| Formula | Symmetry | System | Method | Density of states N(E) averaged over approximately EF ± 0.2 eV [states/eV per atom] |
|---|---|---|---|---|
| La₂RuPd | Fm-3m, #225 | (110) facet, 12.6 Å film | r²SCAN | 0.694 |